Calculated properties

r2SCAN ΔSCF on r2SCAN+rVV10 geometries predicts that a surface Hf atom (bonded to 6 O; 1.7 Å below the adsorbate-free surface's top heavy atom) beside reacted Sn(NMe2)4 (turned into C8H25N4Sn (with H from the slab, on Hf and N)) on aminated monoclinic HfO2(001), with 3.8 bridging NH2 and 3.8 bridging OH per nm² (coverage 0.95 per nm²) (remark: its lab check passed, but had no case like this; the surface is metastable, as it has a lower form; other products may be lower; less sure for a transition metal in a compound) has a ΔEB(Hf 4f7/2) relative to the substrate line of -0.44 eV, an initial-state contribution to the Hf 4f7/2 core-level shift relative to the substrate peak of -0.51 eV and a final-state term of ΔEB(Hf 4f7/2) relative to the substrate peak of 0.07 eV.